Calculated properties

When Ni₆CoMn (space group Pmm2, orthorhombic) (uniaxial strain ∥ [001]: +1.5%, transverse dimensions constant) is calculated with PBEsol, the calculated bandgap is 0.00 eV. When Al₆Ga₂Mn (space group P6̄, hexagonal) is calculated with PBEsol, the calculated bandgap is 0.00 eV. When ScSeF (space group C2/m) is calculated with HSE06+D3(BJ), the calculated bandgap is 2.62 eV. We ran LDA on CaGeBr₆ (space group Fm3̄m, cubic) and found that its calculated bandgap is 0.00 eV. We ran PBEsol on SnCd₂La₅ (space group I4/mcm, tetragonal) (in the unit cell of La₅Zn₂Sn) and found that its calculated bandgap is 0.00 eV. We ran HSE06 on NiGe (space group P213) and found that its calculated bandgap is 0.00 eV. When Ti3Co2Cu2 (space group I4/mmm) (at 12 GPa) is calculated with r2SCAN+rVV10, the calculated bandgap is 0.00 eV. When MoTaSnS₆ (space group P3m1, trigonal) is calculated with rev-vdW-DF2, the calculated bandgap is 0.00 eV. We ran HSE06 on Ga4BP5 (space group R3m) (at 9 GPa) and found that its calculated bandgap is 1.52 eV. When B2 AlPd (+1.6% biaxial strain parallel to (001)) is calculated with HSE06, the calculated bandgap is 0.00 eV. We ran HSE06 on CaAl2ZrO6 (space group R32) and found that its calculated bandgap is 5.34 eV. When sulfur (space group C2/c, monoclinic) (under an applied pressure of 1.5 GPa) is calculated with TPSS, the calculated bandgap is 1.77 eV. In the lab, S (orthorhombic, Fddd) at ambient pressure shows a band gap of 2.6 eV. We ran HSE06 on Zn₁₀PdNi (space group Imm2, orthorhombic) (uniaxial strain ε = +1.5% along [010]) and found that its calculated bandgap is 0.00 eV. When Al₂Ni₉Si (space group P4/mmm, tetragonal) (under an applied pressure of 4.5 GPa) is calculated with r2SCAN, the calculated bandgap is 0.00 eV. We ran HSE06@PBE on GeSi7 (space group Cm) (+1.6% biaxial strain in the (010) plane, other dimensions held) and found that its calculated bandgap is 1.05 eV. We ran HSE06 on AlGa₂Ni₄Lu (space group R3̄m, rhombohedral) (-0.5% biaxial strain parallel to (101̄0)) and found that its calculated bandgap is 0.00 eV.